an Be atom occupying an Pd site in amorphous Pd80Si20 (mean over sites) was studied in r²SCAN (remark: not checked against measurements; a learned potential made the glass; sites were chosen for an easy hop of the host's atom), where its vacancy exchange barrier with a neighboring Pd vacancy equals 0.55 eV.